{"formula": "tetragonal Y2Au4AlSi3", "sg": "P-4m2", "xc": "r2SCAN", "mean Bader charge (Y) [e]": 1.79, "mean Bader charge (Au) [e]": -1.57, "mean Bader charge (Al) [e]": 1.90, "mean Bader charge (Si) [e]": 0.26}
{"formula": "hexagonal Y3AgSnS7", "sg": "P6_3", "xc": "r2SCAN", "mean Bader charge (Ag) [e]": 0.31, "mean Bader charge (Y) [e]": 2.06, "mean Bader charge (Sn) [e]": 1.62, "mean Bader charge (S) [e]": -1.16}
{"formula": "triclinic Fe2Ti3P6O24Te", "sg": "P1", "xc": "r2SCAN+U", "mean Bader charge (Fe) [e]": 1.57, "mean Bader charge (Ti) [e]": 2.29, "mean Bader charge (P) [e]": 3.90, "mean Bader charge (O) [e]": -1.50, "mean Bader charge (Te) [e]": 2.56}
{"formula": "hexagonal Sr2Pd6As3", "sg": "P-62m", "xc": "r2SCAN", "mean Bader charge (Sr) [e]": 1.42, "mean Bader charge (Pd) [e]": -0.29, "mean Bader charge (As) [e]": -0.36}
{"formula": "orthorhombic Mg3Rh2Pt", "sg": "Cmmm", "xc": "r2SCAN", "mean Bader charge (Mg) [e]": 1.60, "mean Bader charge (Rh) [e]": -1.52, "mean Bader charge (Pt) [e]": -1.77}
{"formula": "tetragonal Zn2PI", "sg": "I-42d", "xc": "r2SCAN+rVV10", "mean Bader charge (Zn) [e]": 0.68, "mean Bader charge (P) [e]": -0.87, "mean Bader charge (I) [e]": -0.48}
{"formula": "tetragonal Ca2Pt4Zn3Ge", "sg": "P-4m2", "xc": "r2SCAN", "mean Bader charge (Ca) [e]": 1.48, "mean Bader charge (Pt) [e]": -1.11, "mean Bader charge (Zn) [e]": 0.37, "mean Bader charge (Ge) [e]": 0.38}
{"formula": "trigonal AlPaGeO6", "sg": "P-31c", "xc": "r2SCAN", "mean Bader charge (Al) [e]": 2.59, "mean Bader charge (Pa) [e]": 3.10, "mean Bader charge (Ge) [e]": 2.56, "mean Bader charge (O) [e]": -1.38}
{"formula": "cubic BaSrAgGe", "sg": "F-43m", "xc": "r2SCAN", "mean Bader charge (Ba) [e]": 1.15, "mean Bader charge (Sr) [e]": 1.35, "mean Bader charge (Ag) [e]": -0.86, "mean Bader charge (Ge) [e]": -1.64}
{"formula": "monoclinic FePd4Au5", "sg": "C2/m", "xc": "r2SCAN", "mean Bader charge (Fe) [e]": 0.84, "mean Bader charge (Pd) [e]": -0.07, "mean Bader charge (Au) [e]": -0.12}
{"formula": "monoclinic Ag2NiRhF8", "sg": "P2/m", "xc": "r2SCAN+U", "mean Bader charge (Ag) [e]": 1.02, "mean Bader charge (Ni) [e]": 1.51, "mean Bader charge (Rh) [e]": 1.74, "mean Bader charge (F) [e]": -0.66}
{"formula": "rhombohedral PbHgBr2", "sg": "R-3m", "xc": "r2SCAN+rVV10", "mean Bader charge (Pb) [e]": 1.17, "mean Bader charge (Hg) [e]": 0.01, "mean Bader charge (Br) [e]": -0.59}
{"formula": "tetragonal HfRhAuZn", "sg": "I-4m2", "xc": "r2SCAN", "mean Bader charge (Hf) [e]": 1.75, "mean Bader charge (Rh) [e]": -0.83, "mean Bader charge (Au) [e]": -1.07, "mean Bader charge (Zn) [e]": 0.15}
{"formula": "orthorhombic V15Au", "sg": "Pmmm", "xc": "r2SCAN", "mean Bader charge (V) [e]": 0.14, "mean Bader charge (Au) [e]": -2.06}
{"formula": "orthorhombic Zr3InN", "sg": "Cmcm", "xc": "r2SCAN", "mean Bader charge (Zr) [e]": 1.20, "mean Bader charge (In) [e]": -1.60, "mean Bader charge (N) [e]": -1.99}
{"formula": "orthorhombic C15H15ClCuN3", "sg": "Cmc2_1", "xc": "r2SCAN+rVV10", "mean Bader charge (N) [e]": -1.32, "mean Bader charge (H) [e]": 0.09, "mean Bader charge (Cu) [e]": 0.75, "mean Bader charge (C) [e]": 0.18, "mean Bader charge (Cl) [e]": -0.75}
{"formula": "hexagonal Sr3RhN3", "sg": "P6_3/m", "xc": "r2SCAN", "mean Bader charge (Sr) [e]": 1.40, "mean Bader charge (Rh) [e]": 0.34, "mean Bader charge (N) [e]": -1.51}
{"formula": "monoclinic Li3Ba2US6", "sg": "C2/m", "xc": "r2SCAN+rVV10", "mean Bader charge (Li) [e]": 0.90, "mean Bader charge (Ba) [e]": 1.48, "mean Bader charge (U) [e]": 2.17, "mean Bader charge (S) [e]": -1.30}
{"formula": "Ca2Mn(BO3)2", "sg": "C2/m", "xc": "r2SCAN+U", "mean Bader charge (Ca) [e]": 1.63, "mean Bader charge (Mn) [e]": 1.56, "mean Bader charge (B) [e]": 2.39, "mean Bader charge (O) [e]": -1.60}
{"formula": "CaMgAg4In2", "sg": "R-3m", "xc": "r2SCAN", "mean Bader charge (Ca) [e]": 1.37, "mean Bader charge (Mg) [e]": 1.59, "mean Bader charge (Ag) [e]": -0.73, "mean Bader charge (In) [e]": -0.02}
{"formula": "orthorhombic ordered Mg1.5Zn1.5Al4", "sg": "Immm", "xc": "r2SCAN", "mean Bader charge (Mg) [e]": 1.54, "mean Bader charge (Zn) [e]": -0.80, "mean Bader charge (Al) [e]": -0.28}
{"formula": "MgRuP", "sg": "P4/nmm", "xc": "r2SCAN", "mean Bader charge (Mg) [e]": 1.61, "mean Bader charge (Ru) [e]": -0.53, "mean Bader charge (P) [e]": -1.08}
{"formula": "tetragonal La4ScSb5", "sg": "I4/mmm", "xc": "r2SCAN+rVV10", "mean Bader charge (La) [e]": 1.58, "mean Bader charge (Sc) [e]": 1.63, "mean Bader charge (Sb) [e]": -1.59}
{"formula": "cubic Ti3TaC4", "sg": "Pm-3m", "xc": "r2SCAN", "mean Bader charge (Ti) [e]": 1.79, "mean Bader charge (Ta) [e]": 2.10, "mean Bader charge (C) [e]": -1.86}